## NiSrSeO6 (P312, #149)
MS1 results
calculated direct band gap: 1.881 eV